formula & system & functional & minimum K–Se interatomic distance in charge state 0 [Å] & Δr(K) from the lattice site, q = 0 [Å] & minimum K–Se interatomic distance in charge state -2 [Å] & Δr(K) from the lattice site, q = -2 [Å] \\
\hline
α-arsenic triselenide & K at the As position (K_As), on the 4e site with 3 Se neighbours at a mean 2.42 Å & DD-RSH-CAM & 3.14 & 1.07 & 3.10 & 0.83 \\